Computed values

* Mn5Fe (space group P-62m): r2SCAN (remark: without LO-TO splitting) highest-frequency Γ mode without LO–TO splitting 292 cm-1
* ordered In0.5Al0.5P0.5As0.5 (space group R3m), (0001) in-plane biaxial strain of +0.5%: MS2 strain energy 0.589 meV per atom, average in-plane stress (tensile positive) 0.780 GPa
* YGe2 (space group I4/mmm): PET-OMAD-S (machine-learned potential) cell volume per atom 21.9 Å3/atom
* V4GaGe (space group P4/mmm), +2% biaxial strain in the (001) plane: r2SCAN lattice strain Δd/d0 of the (001) planes -1.442 %
* CuPb2As3 (space group Cc): HSE06 density of states within about 0.4 eV of the Fermi energy 0.117 states/eV per atom
* LiRuPdIn (space group F-43m): WC cell volume per atom 15.2 Å3/atom
* CaMg2Ga4 (space group I4/mmm): r2SCAN density of states within about 0.2 eV of the Fermi energy 0.428 states/eV per atom
* LiNiTe2 (space group R-3m): r²SCAN+rVV10 cell volume per atom 21.2 Å3/atom
* Rb2AuBr (space group Cmcm), fixed Rb2AuCl cell: PBEsol softest optical mode frequency at q = 0 (negative if unstable) 18.71 cm-1
* Ta4ZrNb (space group P2/m): HSE06 calculated band-gap energy 0.00 eV
* CuAl3P2S2 (space group P-4m2): PET-OMat-S (machine-learned potential) bulk modulus B 81 GPa
* ordered Mg0.75Zn0.25S (space group R-3m): PBEsol εs 21.9